DFT results

Q: What does HSE06 give for Sc6As4TeS in C2/m?
A: The ΔE_f is -1.65 eV atom⁻¹.

Q: What does PET-OMat-S (machine-learned potential) give for YSc8 in I4/mmm?
A: The ΔE_f is 0.06 eV atom⁻¹.

Task: estimate the r2SCAN result for SnGe6Si in I-4.
Answer: ΔE_f 0.03 eV atom⁻¹

Task: estimate the PBEsol result for CdSiN2 in Pna21.
Answer: ΔE_f -0.67 eV atom⁻¹

Task: estimate the PBEsol result for BaIrAlO6 in P312.
Answer: ΔE_f -1.84 eV atom⁻¹

Task: estimate the r2SCAN result for SrAg2S2 in P-3m1.
Answer: ΔE_f -1.08 eV atom⁻¹

Task: estimate the PET-MAD-S 1.6 (machine-learned potential) result for Al2B6P2Sb5As in Cm.
Answer: ΔE_f 0.26 eV atom⁻¹

Task: estimate the PBEsol result for CaCdPH in P6_3mc.
Answer: ΔE_f -0.61 eV atom⁻¹

Task: estimate the PBEsol result for Cs3Au2I in P4/mmm.
Answer: ΔE_f -0.67 eV atom⁻¹

Q: What does PET-OMat-S (machine-learned potential) give for Au3InBiSb in Amm2?
A: The ΔE_f is -0.12 eV atom⁻¹.

Q: What does r2SCAN+D3(BJ) give for InBSb2 in P3m1 (remark: doubtful: it includes the strain energy of another functional's geometry)?
A: The ΔE_f is 0.39 eV atom⁻¹.

Task: estimate the PET-MAD-S 1.6 (machine-learned potential) result for Cs4Li3AgTi2Te8 in C2.
Answer: ΔE_f -1.14 eV atom⁻¹

Task: estimate the r2SCAN+D3(BJ)-ATM result for CsAu2F7 in C2/c.
Answer: ΔE_f -1.65 eV atom⁻¹

Task: estimate the AM05 result for Ni3Si4 in C2/m (remark: doubtful: it includes the strain energy of another functional's geometry).
Answer: ΔE_f -0.50 eV atom⁻¹

Q: What does r2SCAN give for Hf8InGaC4Te2 in Imm2?
A: The ΔE_f is -0.89 eV atom⁻¹.

Q: What does r2SCAN give for RhSbO4 in I4_1md?
A: The ΔE_f is -1.30 eV atom⁻¹.

Task: estimate the PBEsol result for Ba2Sr4N3H3 in C2/m.
Answer: ΔE_f -0.64 eV atom⁻¹

Q: What does HSE06 give for YHf2Zr3N6 in C2/m (remark: doubtful: it includes the strain energy of another functional's geometry)?
A: The ΔE_f is -1.82 eV atom⁻¹.

Task: estimate the PET-OMat-S (machine-learned potential) result for Co2VSiGe in Cmcm.
Answer: ΔE_f -0.17 eV atom⁻¹

Q: What does PET-OMat-S (machine-learned potential) give for Sc4Ni4Ga3Si in P2/m?
A: The ΔE_f is -0.64 eV atom⁻¹.

Task: estimate the SOGGA11 result for Ba3SrCu2As2O2 in Pm.
Answer: ΔE_f -1.28 eV atom⁻¹

Task: estimate the mBEEF result for CoPTe in Pca21 (remark: doubtful: it includes the strain energy of another functional's geometry).
Answer: ΔE_f -0.31 eV atom⁻¹

Task: estimate the LAK result for Mg4Pb4Te3SSe4 in P1 (remark: doubtful: it includes the strain energy of another functional's geometry).
Answer: ΔE_f -0.80 eV atom⁻¹

Q: What does PBEsol give for Mn2Fe3Pt2Ni3 in P4mm (remark: not the ground state)?
A: The ΔE_f is -0.05 eV atom⁻¹.